First-principles data

- Ba2OTe (P4/nmm), O self-interstitial (O_i), under the most favorable growth conditions for the defect: r2SCAN+rVV10 with HSE06 band edges (remark: further charges may be stable) formation energy ΔE_f with the Fermi level at the center of the bandgap 1.41 eV
- ZnLaGe (I41md): r2SCAN meta-GGA ρλ figure of merit along the worst transport axis 44.4 ×10⁻¹⁶ Ω m²
- IrLa4Te2Se (P2/m): r2SCAN+rVV10 V_zz(Ir) -43.9 ×10²¹ V/m², Ir-site field-gradient asymmetry parameter 0.21, magnitude of C_Q(Ir) 866 MHz, highest zero-field quadrupole resonance frequency of the Ir nuclei 436 MHz
- CdCu2GeTe4 (I-42m), neutral vacant Ge site (VGe), μ_Ge at the Ge-rich limit: r2SCAN+rVV10 unrelaxed formation energy E_f 2.11 eV
- C14H32Gd2O28 (P-1): r2SCAN + spin-orbit coupling MAE per unit volume 0.015 MJ/m³, MAE 0.030 meV per magnetic atom
- Ni29Zr71 amorphous alloy: r2SCAN meta-GGA (remark: a learned potential made the glass) Young's modulus 59.476 GPa
- PtSe (P42/mmc): GW (G0W0@HSE06) calculated E_g (with SOC) 1.09 eV
- Ni2VP2 (P-3m1): r2SCAN + spin-orbit coupling μ_orb of V (spins ∥ [−0.23 −0.46 1]) -0.012 μ_B, μ_orb of Ni (spins ∥ [−0.23 −0.46 1]) 0.003 μ_B
- FeMo2O10 (P-1): r2SCAN+rVV10 shifted to the HSE06 gap static index of refraction (electronic only) 2.18, high-frequency dielectric constant 4.75, n at 589 nm 2.33, birefringence in the long-wavelength limit 0.254, birefringence (λ = 589 nm) 0.385, E_onset (direct absorption, α = 1/μm) 2.63 eV
- InN (F-43m), Si atom occupying a N lattice site (SiN): r2SCAN with HSE06 band edges (remark: further charges may be stable) trap level E_t − E_v (3+/2+) 0.42 eV, trap depth E_c − E_t (3+/2+) 0.05 eV, trap level E_t − E_v (2+/+) 0.45 eV, trap depth E_c − E_t (2+/+) 0.02 eV, trap level E_t − E_v (+/0) 0.46 eV, trap depth E_c − E_t (+/0) 0.01 eV
- Nb3Fe8Rh (P3m1): r2SCAN + spin-orbit coupling MAE per unit volume -0.79 MJ/m³, MAE -0.098 meV per magnetic atom
- a-O0.6La0.2Al0.2, Se atom occupying an Al site (SeAl), mean across sites: r2SCAN meta-GGA (remark: the same calculation in HSE06 failed its lab check; a learned potential made the glass) trap level E_t − E_v (3+/2+) 0.57 eV, trap level E_t − E_v (2+/+) 0.03 eV, trap level E_t − E_v (+/0) 2.41 eV, trap level E_t − E_v (3+/+) 0.30 eV
- SrFeCuAs2 (I-4m2): r2SCAN + spin-orbit coupling MAE per unit volume 0.041 MJ/m³, MAE 0.025 meV per magnetic atom
- Bi3AuBa (Pmn21): r2SCAN+rVV10 V_zz(Au) 7.94 ×10²¹ V/m², Au-site field-gradient asymmetry parameter 0.83
- wurtzite-derived BeSiN2, Fe atom occupying a Be lattice site (FeBe), under the most favorable growth conditions for the defect: r2SCAN with HSE06 band edges defect formation energy ΔH_D,q (q = +3, E_F = E_V) -0.76 eV
- AuIr2Ta2 (P4/mbm): r2SCAN meta-GGA magnitude of C_Q(Ir) 118 MHz, highest zero-field quadrupole resonance frequency of the Ir nuclei 59.2 MHz, V_zz(Au) 15.6 ×10²¹ V/m², Au-site field-gradient asymmetry parameter 0.00, magnitude of C_Q(Au) 207 MHz, highest zero-field quadrupole resonance frequency of the Au nuclei 103 MHz